First-principles data

| formula | system | functional | remark | result |
|---|---|---|---|---|
| association of the [Co(H<sub>2</sub>O)<sub>6</sub>]²⁺ and C<sub>6</sub>H<sub>6</sub>NO<sub>6</sub>³⁻ ions in water to form [Co(C<sub>6</sub>H<sub>6</sub>NO<sub>6</sub>)(H<sub>2</sub>O)<sub>2</sub>]⁻ with loss of 4 H<sub>2</sub>O | ligand, in any protonation state: nitrilotriacetate | r2SCAN-D4/SMD//B3LYP-D4 with no outer waters | the same calculation in ωB97M-V/SMD missed its lab check; the method's mean absolute error on like measurements is 10.1 log units | binding constant expressed as log10 K at 25 °C 31.7 |
| the aqueous equilibrium [Cu(H2PO4)2(H2O)4] + H2PO4⁻ ⇌ [Cu(H2PO4)3(H2O)2]⁻ + 2 H2O | ligand, in any protonation state: phosphate | ωB97M-V/C-PCM//B3LYP-D4 with no outer waters | the same calculation in ωB97M-V/SMD missed its lab check | binding constant expressed as log10 K at 25 °C 7.5 |
| the aqueous equilibrium [GeF(H2O)2]⁺ + F⁻ ⇌ [GeF2(H2O)] + H2O | - | ωB97M-V/SMD//B3LYP-D4 with 12 explicit outer waters plus a DLPNO-CCSD(T) correction found without them | the same calculation in ωB97M-V/SMD missed its lab check; the method's mean absolute error on like measurements is 2.3 log units | binding constant expressed as log10 K at 25 °C 7.0 |
| the aqueous equilibrium [Ba(H2O)9]²⁺ + C2O4²⁻ ⇌ [Ba(C2O4)(H2O)8] + H2O | ligand, in any protonation state: oxalate | ωB97M-V/SMD//B3LYP-D4 with 12 explicit outer waters | this method missed its lab check; the method's mean absolute error on like measurements is 2.5 log units | binding constant expressed as log10 K at 25 °C 2.1; standard free energy of reaction (ΔG°_r, 25 °C) -12.0 kJ/mol |
| complexation of [Y(SO<sub>4</sub>)(H<sub>2</sub>O)<sub>7</sub>]⁺ by SO<sub>4</sub>²⁻ in aqueous solution, forming [Y(SO<sub>4</sub>)<sub>2</sub>(H<sub>2</sub>O)<sub>6</sub>]⁻ and releasing H<sub>2</sub>O | ligand, in any protonation state: sulfate | r2SCAN-D4/SMD//B3LYP-D4 with 12 explicit outer waters | the same calculation in ωB97M-V/SMD missed its lab check; the method's mean absolute error on like measurements is 2.9 log units | binding constant expressed as log10 K at 25 °C 5.3 |
| the aqueous equilibrium [Bi(NH3)2(H2O)6]³⁺ + NH3 ⇌ [Bi(NH3)3(H2O)5]³⁺ + H2O | - | ωB97M-V/C-PCM//B3LYP-D4 with no outer waters | the same calculation in ωB97M-V/SMD missed its lab check | binding constant expressed as log10 K at 25 °C 4.8 |
| aqueous equilibrium [Hg(C3H3O4)(OH)(H2O)2] + C3H2O4²⁻ ⇌ [Hg(C3H2O4)2(H2O)2]²⁻ + H2O | ligand, in any protonation state: malonate | r2SCAN-D4/SMD//B3LYP-D4 with 12 explicit outer waters | the same calculation in ωB97M-V/SMD missed its lab check; the method's mean absolute error on like measurements is 2.9 log units | binding constant expressed as log10 K at 25 °C 0.7 |
| equilibrium [Fe(C<sub>6</sub>H<sub>4</sub>O<sub>2</sub>)<sub>2</sub>(H<sub>2</sub>O)<sub>2</sub>]⁻ + C<sub>6</sub>H<sub>4</sub>O<sub>2</sub>²⁻ ⇌ [Fe(C<sub>6</sub>H<sub>4</sub>O<sub>2</sub>)<sub>3</sub>]³⁻ + 2 H<sub>2</sub>O in aqueous solution | ligand, in any protonation state: catecholate | ωB97M-V/SMD//B3LYP-D4 with 12 explicit outer waters | this method missed its lab check; the method's mean absolute error on like measurements is 2.5 log units | binding constant expressed as log10 K at 25 °C 11.3; standard free energy of reaction (ΔG°_r, 25 °C) -64.4 kJ/mol |
| formation of [Pb(C<sub>2</sub>O<sub>4</sub>)<sub>2</sub>(H<sub>2</sub>O)]²⁻ from [Pb(C<sub>2</sub>O<sub>4</sub>)(H<sub>2</sub>O)<sub>3</sub>] and C<sub>2</sub>O<sub>4</sub>²⁻ with release of 2 H<sub>2</sub>O in aqueous solution | ligand, in any protonation state: oxalate | r2SCAN-D4/SMD//B3LYP-D4 with 12 explicit outer waters | the same calculation in ωB97M-V/SMD missed its lab check; the method's mean absolute error on like measurements is 2.9 log units | binding constant expressed as log10 K at 25 °C 1.2 |
| conversion of [Mn(C<sub>2</sub>H<sub>7</sub>NO)(H<sub>2</sub>O)<sub>4</sub>]²⁺ to [Mn(C<sub>2</sub>H<sub>7</sub>NO)<sub>2</sub>(H<sub>2</sub>O)<sub>2</sub>]²⁺ in water with uptake of one C<sub>2</sub>H<sub>7</sub>NO and loss of 2 H<sub>2</sub>O | ligand, in any protonation state: ethanolamine | PBE0-D3(BJ)/SMD//B3LYP-D4 with no outer waters | the same calculation in ωB97M-V/SMD missed its lab check; the method's mean absolute error on like measurements is 10.0 log units | binding constant expressed as log10 K at 25 °C 4.6 |
| NO<sub>3</sub>⁻ binding to [Rh(H<sub>2</sub>O)<sub>6</sub>]³⁺ in water (giving [Rh(NO<sub>3</sub>)(H<sub>2</sub>O)<sub>5</sub>]²⁺ + H<sub>2</sub>O) | ligand, in any protonation state: nitrate | DLPNO-CCSD(T)/CBS//B3LYP-D4 plus ωB97M-V/SMD solvation with no outer waters | the same calculation in ωB97M-V/SMD missed its lab check; the method's mean absolute error on like measurements is 9.5 log units | binding constant expressed as log10 K at 25 °C 9.0 |
| anation of aqueous [InI(H<sub>2</sub>O)<sub>5</sub>]²⁺ by I⁻ yielding [InI<sub>2</sub>(H<sub>2</sub>O)<sub>4</sub>]⁺ + H<sub>2</sub>O | - | ωB97M-V/SMD//B3LYP-D4 with 12 explicit outer waters | this method missed its lab check; the method's mean absolute error on like measurements is 2.5 log units | binding constant expressed as log10 K at 25 °C -0.6; standard free energy of reaction (ΔG°_r, 25 °C) 3.7 kJ/mol |
| solution equilibrium [Pb(H<sub>2</sub>O)<sub>6</sub>]^2+ + C<sub>10</sub>H<sub>12</sub>N<sub>2</sub>O<sub>8</sub>^4- <=> [Pb(C<sub>10</sub>H<sub>12</sub>N<sub>2</sub>O<sub>8</sub>)]^2- + 6 H<sub>2</sub>O (water as solvent) | ligand, in any protonation state: ethylenediaminetetraacetate | ωB97M-V/SMD//B3LYP-D4 with 12 explicit outer waters | this method missed its lab check; the method's mean absolute error on like measurements is 2.5 log units | binding constant expressed as log10 K at 25 °C 30.4; standard free energy of reaction (ΔG°_r, 25 °C) -173.3 kJ/mol |
| aqueous equilibrium [Zn(H2PO4)2(H2O)3] + H2PO4⁻ ⇌ [Zn(H2PO4)3(H2O)3]⁻ | ligand, in any protonation state: phosphate | r2SCAN-D4/SMD//B3LYP-D4 with no outer waters | the same calculation in ωB97M-V/SMD missed its lab check; the method's mean absolute error on like measurements is 10.1 log units | binding constant expressed as log10 K at 25 °C 4.6 |
| aqueous ligand substitution ([Zn(NO<sub>3</sub>)<sub>2</sub>(H<sub>2</sub>O)<sub>4</sub>] + NO<sub>3</sub>⁻ = [Zn(NO<sub>3</sub>)<sub>3</sub>(H<sub>2</sub>O)<sub>3</sub>]⁻ + H<sub>2</sub>O) | ligand, in any protonation state: nitrate | ωB97M-V/SMD//B3LYP-D4 with 12 explicit outer waters | this method missed its lab check; the method's mean absolute error on like measurements is 2.5 log units | binding constant expressed as log10 K at 25 °C -1.3; standard free energy of reaction (ΔG°_r, 25 °C) 7.4 kJ/mol |
| reaction [Sn(H<sub>2</sub>PO<sub>4</sub>)(H<sub>2</sub>O)<sub>4</sub>]⁺ + H<sub>2</sub>PO<sub>4</sub>⁻ ⇌ [Sn(H<sub>2</sub>PO<sub>4</sub>)<sub>2</sub>(H<sub>2</sub>O)] + 3 H<sub>2</sub>O in aqueous solution | ligand, in any protonation state: phosphate | ωB97M-V/SMD//B3LYP-D4 with 12 explicit outer waters | this method missed its lab check; the method's mean absolute error on like measurements is 2.5 log units | binding constant expressed as log10 K at 25 °C -0.1; standard free energy of reaction (ΔG°_r, 25 °C) 0.5 kJ/mol |
| aqueous-phase ligand substitution step [Sn(C<sub>3</sub>H<sub>4</sub>N<sub>2</sub>)(H<sub>2</sub>O)<sub>3</sub>]²⁺ + C<sub>3</sub>H<sub>4</sub>N<sub>2</sub> ⇄ [Sn(C<sub>3</sub>H<sub>4</sub>N<sub>2</sub>)<sub>2</sub>(H<sub>2</sub>O)<sub>2</sub>]²⁺ + H<sub>2</sub>O | ligand, in any protonation state: imidazole | r2SCAN-D4/SMD//B3LYP-D4 with no outer waters | the same calculation in ωB97M-V/SMD missed its lab check; the method's mean absolute error on like measurements is 10.1 log units | binding constant expressed as log10 K at 25 °C 3.4 |
| ligand exchange [Ge(H<sub>2</sub>O)<sub>4</sub>]²⁺ + C<sub>2</sub>H<sub>4</sub>NO<sub>2</sub>⁻ ⇄ [Ge(C<sub>2</sub>H<sub>5</sub>NO<sub>2</sub>)(OH)(H<sub>2</sub>O)]⁺ + 2 H<sub>2</sub>O in aqueous medium | ligand, in any protonation state: glycinate | ωB97M-V/SMD//B3LYP-D4 with 12 explicit outer waters | this method missed its lab check; the method's mean absolute error on like measurements is 2.5 log units | binding constant expressed as log10 K at 25 °C 13.1; standard free energy of reaction (ΔG°_r, 25 °C) -74.9 kJ/mol |
| the aqueous equilibrium [Mg(H2O)6]²⁺ + C10H12N2O8⁴⁻ ⇌ [Mg(C10H12N2O8)(H2O)]²⁻ + 5 H2O | ligand, in any protonation state: ethylenediaminetetraacetate | r2SCAN-D4/SMD//B3LYP-D4 with no outer waters | the same calculation in ωB97M-V/SMD missed its lab check; the method's mean absolute error on like measurements is 10.1 log units | binding constant expressed as log10 K at 25 °C 33.4 |
| aqueous ligand substitution ([Ag(C<sub>3</sub>H<sub>4</sub>N<sub>2</sub>)(OH)] + C<sub>3</sub>H<sub>3</sub>N<sub>2</sub>⁻ = [Ag(C<sub>3</sub>H<sub>3</sub>N<sub>2</sub>)<sub>2</sub>]⁻ + H<sub>2</sub>O) | ligand, in any protonation state: imidazole | ωB97M-V/C-PCM//B3LYP-D4 with no outer waters | the same calculation in ωB97M-V/SMD missed its lab check | binding constant expressed as log10 K at 25 °C 10.8 |
| formation of [Sn(C<sub>3</sub>H<sub>2</sub>O<sub>4</sub>)<sub>2</sub>]²⁻ from [Sn(C<sub>3</sub>H<sub>2</sub>O<sub>4</sub>)(H<sub>2</sub>O)<sub>2</sub>] and C<sub>3</sub>H<sub>2</sub>O<sub>4</sub>²⁻ with release of 2 H<sub>2</sub>O in aqueous solution | ligand, in any protonation state: malonate | LC-ωPBE-D3(BJ)/SMD//B3LYP-D4 with no outer waters | the same calculation in ωB97M-V/SMD missed its lab check; the method's mean absolute error on like measurements is 10.4 log units | binding constant expressed as log10 K at 25 °C 11.9 |
| ligand substitution [Pt(NO<sub>3</sub>)(H<sub>2</sub>O)<sub>3</sub>]⁺ + NO<sub>3</sub>⁻ → [Pt(NO<sub>3</sub>)<sub>2</sub>(H<sub>2</sub>O)<sub>2</sub>] + H<sub>2</sub>O in aqueous solution | ligand, in any protonation state: nitrate | ωB97M-V/SMD//B3LYP-D4 with no outer waters | this method missed its lab check; the method's mean absolute error on like measurements is 9.3 log units | binding constant expressed as log10 K at 25 °C 2.7; standard free energy of reaction (ΔG°_r, 25 °C) -15.6 kJ/mol |
| solution equilibrium [Co(H<sub>2</sub>O)<sub>6</sub>]^3+ + C<sub>10</sub>H<sub>12</sub>N<sub>2</sub>O<sub>8</sub>^4- <=> [Co(C<sub>10</sub>H<sub>12</sub>N<sub>2</sub>O<sub>8</sub>)]^- + 6 H<sub>2</sub>O (water as solvent) | ligand, in any protonation state: ethylenediaminetetraacetate | r2SCAN-D4/SMD//B3LYP-D4 with 12 explicit outer waters | the same calculation in ωB97M-V/SMD missed its lab check; the method's mean absolute error on like measurements is 2.9 log units | binding constant expressed as log10 K at 25 °C 58.2 |
| ligand substitution in water (C<sub>4</sub>H<sub>2</sub>O<sub>4</sub>²⁻ + [Fe(H<sub>2</sub>O)<sub>6</sub>]³⁺ ⇌ [Fe(C<sub>4</sub>H<sub>2</sub>O<sub>4</sub>)(H<sub>2</sub>O)<sub>4</sub>]⁺ + 2 H<sub>2</sub>O) | ligand, in any protonation state: maleate | ωB97M-V/SMD//B3LYP-D4 with no outer waters | this method missed its lab check; the method's mean absolute error on like measurements is 9.3 log units | binding constant expressed as log10 K at 25 °C 24.5; standard free energy of reaction (ΔG°_r, 25 °C) -139.6 kJ/mol |